a shorted capacitor of polar (Pca21) Hf0.5Zr0.5O2 (111) between Ru(0001) electrodes (6 cation planes thick, ordered alloy, hcp Ru strained to fit the film, abrupt single-domain model, polarization counted from cubic fluorite, polarized from bottom to top, with one O vacancy just under cation plane 6 from the bottom (by its place in the cubic fluorite), on a site that is threefold in the bulk, one per 45 Å², neutral cell) was studied in PBEsol on r2SCAN+rVV10 geometries (remark: not checked against measurements), where its vacancy formation energy (relative to O2 at 0 K, uncorrected) equals 4.66 eV. an MFM capacitor at V = 0 (film: Pca21 Hf$_{0.5}$Zr$_{0.5}$O$_2$ (001), both electrodes: Mo (110)) (8 cation planes thick, ordered alloy, bcc Mo strained to fit the film, abrupt single-domain model, polarization counted from cubic fluorite, polarized from bottom to top, with one O vacancy between cation planes 4 and 5 from the bottom, on a site that is threefold in the bulk, one per 79 Å², neutral cell) was studied in PBEsol with a finer k-mesh on r2SCAN+rVV10 geometries (remark: not checked against measurements), where its vacancy formation energy (relative to O2 at 0 K, uncorrected) equals 6.29 eV. a shorted capacitor of polar (Pca21) Hf0.5Zr0.5O2 (001) between Pt(110) electrodes (8 cation planes thick, ordered alloy, fcc Pt strained to fit the film, abrupt single-domain model, polarization counted from cubic fluorite, polarized from bottom to top, with one O vacancy in the outermost layer at the top interface, one per 79 Å², neutral cell) was studied in PBEsol on r2SCAN+rVV10 geometries (remark: not checked against measurements; the electrode is strained by up to 5.7%; an electrode reconstructed; includes a change in the film far from the defect), where its vacancy formation energy (relative to O2 at 0 K, uncorrected) equals 2.73 eV. the short-circuited TiN(111)/Pca2_1-Hf$_{0.5}$Zr$_{0.5}$O$_2$(001)/TiN(111) heterostructure with each electrode terminated by its Ti plane (8 cation planes thick, ordered alloy, rock-salt TiN strained to fit the film, abrupt single-domain model, polarization counted from cubic fluorite, polarized from bottom to top, with one O vacancy between cation planes 1 and 2 from the bottom, on a site that is threefold in the bulk, one per 79 Å², neutral cell) was studied in r2SCAN+rVV10 (remark: not checked against measurements; the film became distorted at an interface), where its vacancy formation energy (relative to O2 at 0 K, uncorrected) equals 6.32 eV, its number of electrons that the defect gives the bottom electrode's own atoms (Bader) equals -0.04 and its number of electrons that the defect gives the top electrode's own atoms (Bader) equals -0.01. the short-circuited IrO$_2$(100)/Pca2_1-Hf$_{0.5}$Zr$_{0.5}$O$_2$(001)/IrO$_2$(100) heterostructure with each electrode terminated by its O plane (8 cation planes thick, ordered alloy, rutile IrO2 strained to fit the film, abrupt single-domain model, polarization counted from cubic fluorite, polarized from bottom to top, with one O vacancy in the outermost layer at the bottom interface, one per 79 Å², neutral cell) was studied in spin-polarized r2SCAN+rVV10 on geometries relaxed without spin (remark: not checked against measurements; includes a change in the film far from the defect; the film became distorted at an interface), where its vacancy formation energy (relative to O2 at 0 K, uncorrected) equals 2.31 eV. Within LDA on r2SCAN+rVV10 geometries, a shorted thin-film capacitor of wurtzite-structured Al$_{0.67}$Sc$_{0.33}$N(0001) with Si-terminated NiSi$_2$(111) as top and bottom electrodes (8 cation planes thick, ordered alloy with zigzag chains of the rarer cation, fluorite-type NiSi2 strained to fit the film, abrupt single-domain model, polarized from bottom to top, with one N vacancy in the outermost layer at the bottom interface, one per 83 Å², neutral cell) (remark: not checked against measurements) is found to have a vacancy formation energy (relative to N2 at 0 K, uncorrected) of 2.86 eV. the short-circuited TaN(111)/Pca2_1-Hf$_{0.5}$Zr$_{0.5}$O$_2$(001)/TaN(111) heterostructure with each electrode terminated by its Ta plane (8 cation planes thick, ordered alloy, rock-salt TaN strained to fit the film, abrupt single-domain model, polarization counted from cubic fluorite, polarized from bottom to top, with one O vacancy in the outermost layer at the top interface, one per 79 Å², neutral cell) was studied in PBEsol on r2SCAN+rVV10 geometries (remark: not checked against measurements; an electrode reconstructed), where its vacancy formation energy (relative to O2 at 0 K, uncorrected) equals 4.31 eV. Within LDA on r2SCAN+rVV10 geometries, the short-circuited RuO$_2$(100)/Pca2_1-Hf$_{0.5}$Zr$_{0.5}$O$_2$(001)/RuO$_2$(100) heterostructure with each electrode terminated by its O plane (8 cation planes thick, ordered alloy, rutile RuO2 strained to fit the film, abrupt single-domain model, polarization counted from cubic fluorite, polarized from bottom to top, with one O vacancy in the outermost layer at the bottom interface, one per 79 Å², neutral cell) (remark: not checked against measurements; an energy is sensitive to spin; the film became distorted at an interface) is found to have a vacancy formation energy (relative to O2 at 0 K, uncorrected) of 2.36 eV. Within r2SCAN+rVV10, a shorted capacitor of polar (Pca21) Hf0.5Zr0.5O2 (001) between RhAl(110) electrodes (8 cation planes thick, ordered alloy, CsCl-type RhAl strained to fit the film, abrupt single-domain model, polarization counted from cubic fluorite, polarized from bottom to top, with one O vacancy in the outermost layer at the top interface, one per 79 Å², neutral cell) (remark: not checked against measurements) is found to have a vacancy formation energy (relative to O2 at 0 K, uncorrected) of 4.28 eV, a number of electrons that the defect gives the bottom electrode's own atoms (Bader) of 0.01 and a number of electrons that the defect gives the top electrode's own atoms (Bader) of 0.84. Within PBEsol on r2SCAN+rVV10 geometries, a shorted capacitor of polar (Pca21) Hf0.5Zr0.5O2 (001) between Co-ended CoSi2(001) electrodes (8 cation planes thick, ordered alloy, fluorite-type CoSi2 strained to fit the film, abrupt single-domain model, polarization counted from cubic fluorite, polarized from bottom to top, with one O vacancy in the outermost layer at the top interface, one per 53 Å², neutral cell) (remark: not checked against measurements; the electrode is strained by up to 5.1%) is found to have a vacancy formation energy (relative to O2 at 0 K, uncorrected) of 4.69 eV. an MFM capacitor at V = 0 (film: Pca21 Hf$_{0.5}$Zr$_{0.5}$O$_2$ (001), both electrodes: Rh (110)) (8 cation planes thick, ordered alloy, fcc Rh strained to fit the film, abrupt single-domain model, polarization counted from cubic fluorite, polarized from bottom to top, with one O vacancy in the outermost layer at the bottom interface, one per 79 Å², neutral cell) was studied in PBEsol with a finer k-mesh on r2SCAN+rVV10 geometries (remark: not checked against measurements), where its vacancy formation energy (relative to O2 at 0 K, uncorrected) equals 3.29 eV. Within r2SCAN+rVV10, an MFM capacitor at V = 0 (film: Pca21 ZrO$_2$ (111), both electrodes: Ru (0001)) (6 cation planes thick, hcp Ru strained to fit the film, abrupt single-domain model, polarization counted from cubic fluorite, polarized from bottom to top, with one O vacancy in the outermost layer at the top interface, one per 46 Å², neutral cell) (remark: not checked against measurements) is found to have a vacancy formation energy (relative to O2 at 0 K, uncorrected) of 4.12 eV, a number of electrons that the defect gives the bottom electrode's own atoms (Bader) of 0.03 and a number of electrons that the defect gives the top electrode's own atoms (Bader) of 0.78.